{"compound": "MgCuZn", "space_group": "P63/mmc", "method": "r²SCAN+rVV10", "formation energy [eV per atom]": -0.08}
{"compound": "BaSmCu2O5", "space_group": "P4/mmm", "method": "r2SCAN", "formation energy [eV per atom]": -2.10}
{"compound": "Li6Ba", "space_group": "P4/mmm", "method": "r2SCAN", "formation energy [eV per atom]": 0.05}
{"compound": "Cs4Cu2PdS6", "space_group": "P-1", "method": "r²SCANh", "formation energy [eV per atom]": -0.87}
{"compound": "Mn3As2", "space_group": "P42/nmc", "method": "r²SCAN+rVV10", "formation energy [eV per atom]": -0.39}
{"compound": "LuSF", "space_group": "Pnma", "method": "r2SCAN", "formation energy [eV per atom]": -3.22}
{"compound": "Cd2BeO3", "space_group": "Cmc21", "method": "HSE06", "formation energy [eV per atom]": -1.58}
{"compound": "Hg2PbSn", "space_group": "P4/mmm", "method": "r2SCAN", "formation energy [eV per atom]": 0.11}